DFT results

crystal	system	theory	remark	result
O-covered Mo(110) (0.50 ML, threefold sites, 2×1)	C atom (bonded to 2 H and C, and to 3 Mo of the surface) of intact adsorbed C2H4, θ = 0.89 nm⁻²	RPBE ΔSCF on r2SCAN+rVV10 geometries	a bond of the surface opens	core-level C 1s binding energy (from the Fermi level, calibrated to one measured line) 284.05 eV
Si(100)-(2×1), with one Cl on each dimer atom	C atom (in CH3; bonded to 3 H, and to Si of the surface) of reacted AlMe2(OiPr) (split into C4H10AlClO (with Cl from the slab, with no bond to the surface) and CH3 (on Si)), coverage 0.85 per nm²	r2SCAN ΔSCF on r2SCAN+rVV10 geometries	its lab check passed, but had no case like this; other products may be lower	core-level C 1s binding energy (from the vacuum level of the adsorbate-free surface, calibrated to one measured line) 289.33 eV
bare Ru(0001) slab	C atom (bonded to 3 H and C; one of 3 alike) of intact adsorbed tBuCOOH, θ = 0.99 nm⁻²	RPBE ΔSCF on r2SCAN+rVV10 geometries	its lab check passed, but had no case like this; the hole is probably overscreened in this small cell; a charge-transfer final state, so the main line may lie higher	core-level C 1s binding energy (from the Fermi level, calibrated to one measured line) 285.63 eV
hydroxylated (1̄11) surface of monoclinic HfO₂ with 2.3 terminal and 2.3 bridging OH groups per nm²	C atom (bonded to H, O and C, and to O of the surface) of intact adsorbed MeCHO, θ = 0.76 nm⁻²	r2SCAN ΔSCF on r2SCAN+rVV10 geometries	its lab check passed, but had no case like this; a bond of the surface opens	core-level C 1s binding energy (from the vacuum level of the adsorbate-free surface, calibrated to one measured line) 292.42 eV
amorphous SiO₂ after drying, with 1.4 free OH/nm² and exposed, strained Si centers	C atom (bonded to 3 H and S) of intact adsorbed MeSO3H, θ = 0.69 nm⁻²	PBEsol ΔSCF on r2SCAN+rVV10 geometries	its lab check passed, but had no case like this; one small patch, and a learned potential made the glass; the surface is metastable, as it has a lower form; at best metastable, as a reacted form is lower	core-level C 1s binding energy (from the vacuum level of the adsorbate-free surface, calibrated to one measured line) 292.13 eV
bare Cu(111)	C atom (in CO; bonded to O, and to 3 Cu of the surface) of reacted COS (split into CO (on Cu) and S (on Cu)), coverage 1.14 per nm²	PBEsol ΔSCF on r2SCAN+rVV10 geometries	its lab check passed, but had no case like this; other products may be lower	core-level C 1s binding energy (from the Fermi level, calibrated to one measured line) 285.80 eV
amorphous Al₂O₃ with 7.2 OH groups/nm²	C atom (in a molecule with no bond to the surface; bonded to H, N and C; one of 2 alike) of intact adsorbed pyrrole, θ = 0.90 nm⁻²	r2SCAN ΔSCF on r2SCAN+rVV10 geometries	one small patch, and a learned potential made the glass; the surface is metastable, as it has a lower form; a bond of the surface opens	core-level C 1s binding energy (from the vacuum level of the adsorbate-free surface, calibrated to one measured line) 289.74 eV
gaseous tetrakis(tert-butoxo)tin (Sn(OtBu)4)	C atom (bonded to 3 H and C; one of 12 alike), single molecule in vacuum	r2SCAN ΔSCF on r2SCAN+rVV10 geometries	-	core-level C 1s binding energy (from the vacuum level, calibrated to one measured line) 290.06 eV; core-level C 1s binding-energy shift (relative to C bonded to 4 H in gaseous CH4) -0.78 eV; initial-state part of the C 1s shift (relative to C bonded to 4 H in gaseous CH4) 0.12 eV; final-state (screening) part of the C 1s shift (relative to C bonded to 4 H in gaseous CH4) -0.90 eV